Simulation summary

- V_O defect in the interface region of a-Al2O3 on a-InGa3Zn2O8, 2.6 Å into the amorphous InGa3Zn2O8 from interface 1, total charge +2, reaction: H in the O vacancy + H on a nearby anion → the vacancy + H2: r2SCAN + transition-state theory with a kT/h prefactor (remark: one path at one site in one model; may include a change elsewhere in the stack; not checked against measurements) log10 of the ZPE-corrected forward rate constant in s⁻¹ at 125 °C 6.4, log10 of the ZPE-corrected forward rate constant in s⁻¹ at 400 °C 9.3
- Hf in place of Al at the 180° domain wall on (10-10) in wurtzite AlN, the zigzag inversion boundary IDB*, at +4% biaxial strain across the polar axis, charge +1, one defect per 94 Å² of wall, wall moving held flat: HSE06 on r2SCAN+rVV10 geometries (remark: not checked against measurements) activation energy for motion of an equal area of pristine domain wall 1.975 eV
- clean GaN(10-10), surface N atom (bonded to 3 Ga; level with the surface's top heavy atom; one of 6 alike): r2SCAN on r2SCAN+rVV10 geometries Bader atomic charge q(N) in the electronic ground state -1.53 e, Bader charge on N in the core-hole state, including the charge of the hole -1.28 e
- MgH⁺ + H + 2e⁻ channel in electron ionization of gaseous MgH2: PBE0-D3(BJ)//ωB97X-D3(BJ) (remark: not checked against measurements) thermodynamic energy threshold E_thr at 0 K 9.86 eV
- amorphous InGaZnO4 (cooled at 270 K/ps), O atom (bonded to 3 In and 1 Zn; 3.22 Å from the defect) at an O vacancy (charge 0; the missing O was bonded to 1 In, 1 Ga and 2 Zn; nearest metals Ga at 1.5 Å, Zn at 1.8 Å, In at 2.3 Å, Zn at 2.6 Å and Ga at 3.4 Å): HSE06 on r2SCAN geometries (remark: such values missed their lab check; a learned potential made the glass; the structure isn't a minimum in HSE06; includes a lasting rearrangement of the glass) C_Q(¹⁷O) 3.42 MHz
- gold solute at the Σ9 (114)[1-10] coincidence-site-lattice symmetric tilt boundary in bcc molybdenum, substitutional at a Mo site 2.1 Å from the GB plane, one solute per 0.84 nm²: r2SCAN meta-GGA (remark: this method missed its lab check) segregation energy ΔE_seg from a bulk Mo substitutional site (negative if bound) -0.77 eV
- gas-phase dissociative electron attachment e⁻ + Ga(dmae) → Ga⁻ + dmae, dmae: 2-dimethylaminoethoxo: B2GP-PLYP-D3(BJ)//ωB97X-D3(BJ) (remark: not checked against measurements; an atom's spin-orbit lowering may be too small) thermodynamic energy threshold E_thr at 0 K 4.45 eV
- the gas-phase abstraction Ru(acac)2(CO)2 + H → Ru(CH3C(O)CHC(CH2)O)(acac)(CO)2 + H2, acac: acetylacetonate: transition-state theory with Eckart tunneling on r2SCAN-D4//ωB97X-D3(BJ) (remark: not checked against measurements) log10 of the high-pressure-limit rate constant (cm³ molecule⁻¹ s⁻¹) at 100 °C -11.0, log10 of the high-pressure-limit rate constant (cm³ molecule⁻¹ s⁻¹) at 200 °C -10.9, log10 of the high-pressure-limit rate constant (cm³ molecule⁻¹ s⁻¹) at 300 °C -10.8, log10 of the high-pressure-limit rate constant (cm³ molecule⁻¹ s⁻¹) at 400 °C -10.7